When an O atom (bonded to 2 In and 1 Ga; 3.38 Å from the defect) at an O vacancy with one H 4.6 Å away (charge +1; as H on metal; the missing O was bonded to 1 In and 3 Zn; the metals nearest to the vacant site are Zn at 1.9 Å, Zn at 2.3 Å, In at 2.6 Å, Zn at 2.9 Å and Ga at 3.2 Å) in non-crystalline InGaZnO₄ formed by cooling at 270 kelvin per picosecond is calculated with DFT (r2SCAN) (remark: not checked against measurements; a learned potential made the glass; includes a lasting rearrangement of the glass; without the cell's charged background, about 0.2 eV higher per unit of positive charge; with the core hole its sign may differ), the initial-state O 1s core-level binding energy shift relative to the O average in the defect-free film is 0.08 eV and the O 1s binding energy shift in the initial-state approximation, relative to the same atom without the defect is -0.17 eV. We ran DFT (r2SCAN) on an O atom (neighbours Ga at 1.93 Å (which has 5 O), Ga at 1.96 Å (4 O), In at 2.10 Å (6 O), In at 2.28 Å (6 O); 3.58 Å from the defect) at an O vacancy (charge +2; the missing O was bonded to 3 Ga; nearest metals Ga at 1.6 Å, Ga at 2.4 Å, Ga at 3.1 Å, In at 3.3 Å and Ga at 3.6 Å) in amorphous InGaO_x (In/Ga = 1/5) (remark: not checked against measurements; a learned potential made the glass; includes a lasting rearrangement of the glass; without the cell's charged background, about 0.2 eV higher per unit of positive charge; with the core hole its sign may differ) and found that its initial-state O 1s core-level binding energy shift relative to the O average in the defect-free film is 0.39 eV and its O 1s binding energy shift in the initial-state approximation, relative to the same atom without the defect is 0.59 eV. We ran DFT (r2SCAN) on an O atom (bonded to 2 Ga and 1 Zn; 3.06 Å from the defect) at an O vacancy (charge +2; the missing O was bonded to 3 Ga; nearest metals Ga at 2.3 Å, Ga at 2.3 Å, Ga at 2.9 Å, Zn at 3.0 Å and Ga at 3.0 Å) in non-crystalline In–Ga–Zn oxide with [In]:[Ga]:[Zn] = 1:4:1 (remark: not checked against measurements; a learned potential made the glass; includes a lasting rearrangement of the glass; without the cell's charged background, about 0.2 eV higher per unit of positive charge; with the core hole its sign may differ) and found that its initial-state O 1s core-level binding energy shift relative to the O average in the defect-free film is -0.05 eV and its O 1s binding energy shift in the initial-state approximation, relative to the same atom without the defect is 0.17 eV. We ran DFT (r2SCAN) on an O atom (bonded to 3 Zn; 3.32 Å from the defect) at interstitial H (charge +1; as a hydroxyl; nearest metals Zn at 2.4 Å, Zn at 2.5 Å, Zn at 2.7 Å, In at 2.8 Å and Zn at 3.0 Å) in amorphous InZnO_x (In/Zn = 1/3) (remark: not checked against measurements; a learned potential made the glass; without the cell's charged background, about 0.2 eV higher per unit of positive charge; with the core hole its sign may differ) and found that its initial-state O 1s core-level binding energy shift relative to the O average in the defect-free film is -0.39 eV and its O 1s binding energy shift in the initial-state approximation, relative to the same atom without the defect is 0.07 eV. When an O atom (bonded to 4 Zn; 3.35 Å from the defect) at interstitial H (charge +1; as a hydroxyl; nearest metals Ga at 2.4 Å, In at 2.5 Å, Zn at 2.6 Å, Zn at 2.7 Å and In at 3.2 Å) in non-crystalline In–Ga–Zn oxide with [In]:[Ga]:[Zn] = 2:1:3 is calculated with DFT (r2SCAN) (remark: not checked against measurements; a learned potential made the glass; includes a lasting rearrangement of the glass; without the cell's charged background, about 0.2 eV higher per unit of positive charge; with the core hole its sign may differ), the initial-state O 1s core-level binding energy shift relative to the O average in the defect-free film is -0.07 eV and the O 1s binding energy shift in the initial-state approximation, relative to the same atom without the defect is 0.24 eV. We ran DFT (r2SCAN) on an O atom (bonded to 2 Ga and 1 Zn; 3.15 Å from the defect) at an O vacancy (charge +2; the missing O was bonded to 2 Ga and 1 Zn; nearest metals Zn at 1.6 Å, Ga at 2.2 Å, Ga at 2.6 Å, Zn at 3.2 Å and Ga at 3.3 Å) in amorphous GaZnO_x (Ga/Zn = 1/1) (remark: not checked against measurements; a learned potential made the glass; includes a lasting rearrangement of the glass; without the cell's charged background, about 0.2 eV higher per unit of positive charge; with the core hole its sign may differ) and found that its initial-state O 1s core-level binding energy shift relative to the O average in the defect-free film is 0.09 eV and its O 1s binding energy shift in the initial-state approximation, relative to the same atom without the defect is 0.24 eV. We ran DFT (r2SCAN) on an O atom (bonded to 3 In and 1 Zn; 3.17 Å from the defect) at an O vacancy holding one H (charge +1; as H on metal; the missing O was bonded to 3 In; nearest metals In at 2.0 Å, In at 2.3 Å, In at 2.4 Å, In at 3.1 Å and In at 3.2 Å) in amorphous In-Zn oxide (In:Zn = 2:1) (remark: not checked against measurements; a learned potential made the glass; the structure isn't a minimum in HSE06; without the cell's charged background, about 0.2 eV higher per unit of positive charge; with the core hole its sign may differ) and found that its initial-state O 1s core-level binding energy shift relative to the O average in the defect-free film is 0.08 eV and its O 1s binding energy shift in the initial-state approximation, relative to the same atom without the defect is 0.08 eV. When an O atom (bonded to 2 In and 2 Zn; 3.61 Å from the defect) at an O vacancy (charge 0; the missing O was bonded to 2 In and 2 Zn; nearest metals Zn at 1.7 Å, In at 2.1 Å, In at 2.1 Å, Zn at 2.7 Å and Zn at 3.3 Å) in amorphous InZnO_x (In/Zn = 1/2) is calculated with DFT (r2SCAN) (remark: not checked against measurements; a learned potential made the glass; it may ionize in a larger cell; with the core hole its sign may differ), the initial-state O 1s core-level binding energy shift relative to the O average in the defect-free film is -0.08 eV and the O 1s binding energy shift in the initial-state approximation, relative to the same atom without the defect is -0.08 eV. When an O atom (bonded to 2 In and 2 Zn; 3.89 Å from the defect) at interstitial H (charge -1; as a hydroxyl; nearest metals In at 2.5 Å, In at 2.7 Å, In at 2.8 Å, In at 2.8 Å and In at 3.1 Å) in amorphous InZnO_x (In/Zn = 1/1) is calculated with DFT (r2SCAN) (remark: not checked against measurements; a learned potential made the glass; it may ionize in a larger cell; metals trap two of the electrons, and in HSE06 such forms are almost never as stable as charge +1; without the cell's charged background, about 0.2 eV higher per unit of positive charge; with the core hole its sign may differ), the initial-state O 1s core-level binding energy shift relative to the O average in the defect-free film is 0.03 eV and the O 1s binding energy shift in the initial-state approximation, relative to the same atom without the defect is 0.08 eV. When an O atom (bonded to 1 In and 2 Ga; 3.09 Å from the defect) at an O vacancy holding one H (charge +1; as H on metal; the missing O was bonded to 3 In; nearest metals In at 2.0 Å, In at 2.1 Å, In at 2.4 Å, Ga at 3.1 Å and Zn at 3.3 Å) in non-crystalline In–Ga–Zn oxide with [In]:[Ga]:[Zn] = 2:3:1 is calculated with DFT (r2SCAN) (remark: not checked against measurements; a learned potential made the glass; without the cell's charged background, about 0.2 eV higher per unit of positive charge; with the core hole its sign may differ), the initial-state O 1s core-level binding energy shift relative to the O average in the defect-free film is -0.12 eV and the O 1s binding energy shift in the initial-state approximation, relative to the same atom without the defect is 0.02 eV. We ran DFT (r2SCAN) on an O atom (bonded to 3 Ga; 2.49 Å from the defect) at an O vacancy holding one H (charge +1; as H on metal; the missing O was bonded to 2 In and 1 Ga; nearest metals Ga at 1.9 Å, In at 2.1 Å, In at 2.4 Å, Ga at 3.0 Å and In at 3.1 Å) in amorphous InGaO_x (In/Ga = 2/1) (remark: not checked against measurements; a learned potential made the glass; without the cell's charged background, about 0.2 eV higher per unit of positive charge; with the core hole its sign may differ) and found that its initial-state O 1s core-level binding energy shift relative to the O average in the defect-free film is 0.55 eV and its O 1s binding energy shift in the initial-state approximation, relative to the same atom without the defect is 0.10 eV. When an O atom (bonded to 3 Ga; to 1 In and 2 Ga without the defect; 2.58 Å from the defect) at an O vacancy (charge +2; the missing O was bonded to 1 In and 2 Ga; nearest metals Ga at 2.1 Å, Ga at 2.4 Å, Ga at 2.8 Å, In at 3.2 Å and Ga at 3.4 Å) in amorphous In-Ga oxide (In:Ga = 1:2) is calculated with DFT (r2SCAN) (remark: not checked against measurements; a learned potential made the glass; includes a lasting rearrangement of the glass; without the cell's charged background, about 0.2 eV higher per unit of positive charge; with the core hole its sign may differ), the initial-state O 1s core-level binding energy shift relative to the O average in the defect-free film is -0.21 eV and the O 1s binding energy shift in the initial-state approximation, relative to the same atom without the defect is 0.08 eV. We ran DFT (r2SCAN) on an O atom (bonded to 3 Ga; 3.69 Å from the defect) at an O vacancy holding one H (charge +1; as H on metal; the missing O was bonded to 3 Ga; nearest metals Ga at 1.9 Å, Ga at 2.2 Å, Ga at 2.2 Å, Ga at 3.2 Å and Ga at 3.4 Å) in amorphous Ga2O3 (remark: not checked against measurements; a learned potential made the glass; without the cell's charged background, about 0.2 eV higher per unit of positive charge; with the core hole its sign may differ) and found that its initial-state O 1s core-level binding energy shift relative to the O average in the defect-free film is 0.15 eV and its O 1s binding energy shift in the initial-state approximation, relative to the same atom without the defect is 0.11 eV. When an O atom (bonded to 2 Ga and 2 Zn; 2.49 Å from the defect) at interstitial H (charge -1; as H on metal; nearest metals Ga at 1.7 Å, Zn at 1.8 Å, Ga at 2.2 Å, Zn at 3.0 Å and Ga at 3.1 Å) in amorphous Ga-Zn oxide (Ga:Zn = 2:1) is calculated with DFT (r2SCAN) (remark: not checked against measurements; a learned potential made the glass; usually not the lowest form at this charge; without the cell's charged background, about 0.2 eV higher per unit of positive charge; with the core hole its sign may differ), the initial-state O 1s core-level binding energy shift relative to the O average in the defect-free film is -0.74 eV and the O 1s binding energy shift in the initial-state approximation, relative to the same atom without the defect is -0.16 eV. When an O atom (bonded to 3 In and 1 Ga; 2.88 Å from the defect) at interstitial H (charge -1; as H on metal; nearest metals Ga at 1.8 Å, In at 1.9 Å, Zn at 3.0 Å, In at 3.4 Å and In at 3.4 Å) in non-crystalline In–Ga–Zn oxide with [In]:[Ga]:[Zn] = 3:1:1 is calculated with DFT (r2SCAN) (remark: not checked against measurements; a learned potential made the glass; usually not the lowest form at this charge; without the cell's charged background, about 0.2 eV higher per unit of positive charge; with the core hole its sign may differ), the initial-state O 1s core-level binding energy shift relative to the O average in the defect-free film is 0.03 eV and the O 1s binding energy shift in the initial-state approximation, relative to the same atom without the defect is -0.16 eV. We ran DFT (r2SCAN) on an O atom (bonded to 3 Ga; 2.48 Å from the defect) at interstitial H (charge -1; as H on metal; nearest metals Zn at 1.6 Å, Ga at 1.8 Å, Ga at 2.7 Å, Ga at 2.8 Å and Ga at 2.8 Å) in amorphous GaZnO_x (Ga/Zn = 5/1) (remark: not checked against measurements; a learned potential made the glass; usually not the lowest form at this charge; without the cell's charged background, about 0.2 eV higher per unit of positive charge; with the core hole its sign may differ) and found that its initial-state O 1s core-level binding energy shift relative to the O average in the defect-free film is 0.12 eV and its O 1s binding energy shift in the initial-state approximation, relative to the same atom without the defect is -0.43 eV.